First-principles data

r2SCAN meta-GGA run on Ba2HfNbSe6 [P4/mmm] finished: volume = 27.5 Å³ per atom